DFT results

formula & system & theory & remark & result \\
\hline
amorphous indium gallium zinc oxide with an atomic ratio of In:Ga:Zn = 1:3:6 & O atom (bonded to 2 Ga and 1 Zn; 3.75 Å from the defect) at interstitial H (charge -1; as a hydroxyl; nearest metals Zn at 2.4 Å, Zn at 2.4 Å, Ga at 2.6 Å, In at 2.7 Å and Ga at 3.0 Å) & LAK on r2SCAN geometries & such values missed their lab check; a learned potential made the glass; metals trap two of the electrons, and in HSE06 such forms are almost never as stable as charge +1; includes a lasting rearrangement of the glass & ¹⁷O quadrupole coupling constant (C_Q) 4.95 MHz \\
amorphous indium gallium zinc oxide with an atomic ratio of In:Ga:Zn = 2:3:1 & O atom (neighbours Ga at 1.94 Å (which has 5 O), In at 2.07 Å (6 O), In at 2.16 Å (6 O); 3.02 Å from the defect) at interstitial H (charge -1; as H on metal; nearest metals In at 1.8 Å, Ga at 1.9 Å, In at 2.5 Å, Zn at 2.6 Å and In at 3.2 Å) & r2SCAN & such values missed their lab check; a learned potential made the glass; usually not the lowest form at this charge & ¹⁷O quadrupole coupling constant (C_Q) 2.75 MHz; electric field gradient asymmetry parameter 0.51 \\
amorphous Ga-Zn oxide (Ga:Zn = 1:1) & O atom (bonded to 3 Ga; 2.81 Å from the defect) at an O vacancy (charge 0; the missing O was bonded to 2 Ga and 1 Zn; nearest metals Ga at 1.7 Å, Zn at 1.9 Å, Ga at 2.9 Å, Ga at 3.0 Å and Ga at 3.6 Å) & r2SCAN & such values missed their lab check; a learned potential made the glass; includes a lasting rearrangement of the glass & ¹⁷O quadrupole coupling constant (C_Q) 5.63 MHz; electric field gradient asymmetry parameter 0.08 \\
amorphous Ga-Zn oxide (Ga:Zn = 1:2) & O atom (bonded to 2 Ga and 1 Zn; 3.58 Å from the defect) at interstitial H (charge +1; as a hydroxyl; nearest metals Zn at 2.3 Å, Zn at 2.4 Å, Ga at 2.6 Å, Zn at 2.7 Å and Zn at 3.1 Å) & r2SCAN & such values missed their lab check; a learned potential made the glass; includes a lasting rearrangement of the glass & ¹⁷O quadrupole coupling constant (C_Q) 3.91 MHz; electric field gradient asymmetry parameter 0.37 \\
amorphous Ga-Zn-O with Ga:Zn = 1:5 & O atom (neighbours Ga at 1.89 Å (which has 4 O), Zn at 1.92 Å (3 O), Zn at 2.06 Å (4 O), Zn at 2.29 Å (4 O); 2.72 Å from the defect) at an O vacancy (charge +2; the missing O was bonded to 1 Ga and 3 Zn; nearest metals Zn at 2.0 Å, Zn at 2.4 Å, Zn at 2.6 Å, Ga at 2.6 Å and Zn at 3.0 Å) & r2SCAN & such values missed their lab check; a learned potential made the glass & ¹⁷O quadrupole coupling constant (C_Q) 3.05 MHz; electric field gradient asymmetry parameter 0.61 \\
amorphous indium gallium zinc oxide with an atomic ratio of In:Ga:Zn = 2:1:2 & O atom (bonded to 1 Ga and 2 Zn; to 1 In, 1 Ga and 2 Zn without the defect; 3.36 Å from the defect) at an O vacancy with one H 2.1 Å away (charge -1; as H on metal; the missing O was bonded to 3 In and 1 Zn; the metals nearest to the vacant site are Zn at 1.7 Å, In at 1.7 Å, In at 2.1 Å, In at 2.6 Å and Zn at 3.6 Å) & HSE06 on r2SCAN geometries & such values missed their lab check; a learned potential made the glass; it may ionize in a larger cell; metals trap two of the electrons, and in HSE06 such forms are almost never as stable as charge +1; the sign means little, as η is near 1 & ¹⁷O quadrupole coupling constant (C_Q) 2.95 MHz \\
Ga$_{2}$O$_{3}$ in the amorphous state & O atom (bonded to 3 Ga; 3.44 Å from the defect) at interstitial H (charge -1; as H on metal; nearest metals Ga at 1.5 Å, Ga at 2.6 Å, Ga at 2.6 Å, Ga at 2.7 Å and Ga at 3.4 Å) & r2SCAN & such values missed their lab check; a learned potential made the glass; usually not the lowest form at this charge & ¹⁷O quadrupole coupling constant (C_Q) 5.23 MHz; electric field gradient asymmetry parameter 0.58 \\
amorphous In-Ga oxide (In:Ga = 1:5) & O atom (bonded to 3 Ga at 1.85 to 1.91 Å) (the higher in coupling of 2 such), defect-free, quenched sample 5 & r2SCAN with semicore states & such values missed their lab check; a learned potential made the glass & ¹⁷O quadrupole coupling constant (C_Q) 6.26 MHz \\
amorphous In-Zn oxide (In:Zn = 2:1) & O atom (bonded to 3 In and 1 Zn at 1.92 to 2.47 Å), defect-free, quenched sample 5 & r2SCAN with semicore states & such values missed their lab check; a learned potential made the glass & ¹⁷O quadrupole coupling constant (C_Q) 1.15 MHz \\
amorphous In-Ga-O with In:Ga = 1:2 & O atom (bonded to 2 In and 1 Ga; 2.79 Å from the defect) at an O vacancy holding two H (charge 0; as two H on metals; the missing O was bonded to 1 In and 2 Ga; nearest metals Ga at 2.0 Å, Ga at 2.2 Å, In at 2.3 Å, Ga at 2.8 Å and Ga at 3.5 Å) & HSE06 on r2SCAN geometries & such values missed their lab check; a learned potential made the glass & ¹⁷O quadrupole coupling constant (C_Q) 4.90 MHz \\
amorphous indium gallium zinc oxide with an atomic ratio of In:Ga:Zn = 3:1:1 & O atom (bonded to 3 In and 1 Zn; 3.77 Å from the defect) at an O vacancy holding one H (charge +1; as H on metal; the missing O was bonded to 2 In and 2 Zn; nearest metals Zn at 1.9 Å, Zn at 1.9 Å, In at 2.1 Å, In at 2.5 Å and Zn at 3.7 Å) & HSE06 on r2SCAN geometries & such values missed their lab check; a learned potential made the glass & ¹⁷O quadrupole coupling constant (C_Q) -1.77 MHz \\
amorphous InGaZnO4 of low density (5.24 g/cm³) & O atom (bonded to 2 Ga and 1 Zn; 3.55 Å from the defect) at an O vacancy with one H 2.5 Å away (charge -1; as H on metal; the missing O was bonded to 1 In and 2 Zn; the metals nearest to the vacant site are Zn at 1.2 Å, In at 1.9 Å, Zn at 2.8 Å, Ga at 3.1 Å and Ga at 3.4 Å) & HSE06 on r2SCAN geometries & such values missed their lab check; a learned potential made the glass; metals trap two of the electrons, and in HSE06 such forms are almost never as stable as charge +1 & ¹⁷O quadrupole coupling constant (C_Q) 6.03 MHz \\
amorphous indium gallium zinc oxide with an atomic ratio of In:Ga:Zn = 5:1:3 & O atom (bonded to 2 In and 2 Zn at 2.01 to 2.22 Å), pristine structure from quench run 6 & r2SCAN with semicore states & such values missed their lab check; a learned potential made the glass & ¹⁷O quadrupole coupling constant (C_Q) 2.45 MHz \\
amorphous In-Ga oxide (In:Ga = 1:1) & O atom (bonded to 3 Ga; 3.10 Å from the defect) at an O vacancy (charge 0; the missing O was bonded to 3 Ga; nearest metals Ga at 1.5 Å, Ga at 1.6 Å, Ga at 2.4 Å, In at 3.4 Å and Ga at 3.4 Å) & HSE06 on r2SCAN geometries & such values missed their lab check; a learned potential made the glass & ¹⁷O quadrupole coupling constant (C_Q) 6.28 MHz \\
amorphous In-Zn-O with In:Zn = 1:2 & O atom (bonded to 4 Zn at 1.90 to 1.98 Å), pristine structure from quench run 5 & LAK on r2SCAN geometries & such values missed their lab check; a learned potential made the glass & ¹⁷O quadrupole coupling constant (C_Q) 1.82 MHz \\
amorphous indium gallium zinc oxide with an atomic ratio of In:Ga:Zn = 1:2:1 & O atom (bonded to 1 In and 2 Ga; 3.59 Å from the defect) at an O vacancy (charge +2; the missing O was bonded to 1 In, 1 Ga and 1 Zn; nearest metals Zn at 2.4 Å, Ga at 2.8 Å, In at 2.9 Å, Ga at 3.1 Å and Ga at 3.2 Å) & HSE06 on r2SCAN geometries & such values missed their lab check; a learned potential made the glass; the sign means little, as η is near 1 & ¹⁷O quadrupole coupling constant (C_Q) -3.99 MHz \\
amorphous In-Ga-O with In:Ga = 2:1 & O atom (bonded to 2 In and 1 Ga at 1.79 to 2.17 Å), pristine structure from quench run 5 & r2SCAN with semicore states & such values missed their lab check; a learned potential made the glass & ¹⁷O quadrupole coupling constant (C_Q) 5.01 MHz \\
amorphous In-Zn-O with In:Zn = 5:1 & O atom (bonded to 3 In and 1 Zn; 3.74 Å from the defect) at interstitial H (charge -1; as H on metal; nearest metals In at 1.9 Å, In at 1.9 Å, In at 3.1 Å, In at 3.3 Å and Zn at 3.4 Å) & r2SCAN & such values missed their lab check; a learned potential made the glass; usually not the lowest form at this charge & ¹⁷O quadrupole coupling constant (C_Q) 3.04 MHz; electric field gradient asymmetry parameter 0.56 \\
amorphous indium gallium zinc oxide with an atomic ratio of In:Ga:Zn = 2:1:3 & O atom (bonded to 1 In, 1 Ga and 2 Zn at 1.93 to 2.13 Å), pristine structure from quench run 3 & r2SCAN with semicore states & such values missed their lab check; a learned potential made the glass & ¹⁷O quadrupole coupling constant (C_Q) 1.88 MHz \\
amorphous indium gallium zinc oxide with an atomic ratio of In:Ga:Zn = 1:4:1 & O atom (bonded to 1 In and 2 Ga at 1.83 to 2.13 Å), pristine structure from quench run 5 & r2SCAN with semicore states & such values missed their lab check; a learned potential made the glass & ¹⁷O quadrupole coupling constant (C_Q) 6.49 MHz \\
amorphous In-Zn oxide (In:Zn = 1:3) & O atom (bonded to 3 In and 1 Zn at 1.95 to 2.31 Å), defect-free, quenched sample 7 & r2SCAN with semicore states & such values missed their lab check; a learned potential made the glass & ¹⁷O quadrupole coupling constant (C_Q) 2.45 MHz \\
amorphous Ga-Zn-O with Ga:Zn = 5:1 & O atom (bonded to 2 Ga and 1 Zn; 2.90 Å from the defect) at an O vacancy holding one H (charge +1; as H on metal; the missing O was bonded to 3 Ga; nearest metals Ga at 1.8 Å, Ga at 2.3 Å, Ga at 3.1 Å, Zn at 3.1 Å and Ga at 3.5 Å) & LAK on r2SCAN geometries & such values missed their lab check; a learned potential made the glass & ¹⁷O quadrupole coupling constant (C_Q) 4.83 MHz \\
amorphous In-Zn-O with In:Zn = 1:5 & O atom (bonded to 1 In and 3 Zn; 3.63 Å from the defect) at interstitial H (charge -1; as a hydroxyl; nearest metals Zn at 2.4 Å, Zn at 2.4 Å, Zn at 2.5 Å, Zn at 2.6 Å and Zn at 2.6 Å) & HSE06 on r2SCAN geometries & such values missed their lab check; a learned potential made the glass; it may ionize in a larger cell; metals trap two of the electrons, and in HSE06 such forms are almost never as stable as charge +1; includes a lasting rearrangement of the glass & ¹⁷O quadrupole coupling constant (C_Q) -2.55 MHz \\
amorphous Ga-Zn-O with Ga:Zn = 2:1 & O atom (bonded to 2 Ga and 1 Zn at 1.86 to 2.12 Å), pristine structure from quench run 7 & LAK on r2SCAN geometries & such values missed their lab check; a learned potential made the glass & ¹⁷O quadrupole coupling constant (C_Q) 4.12 MHz \\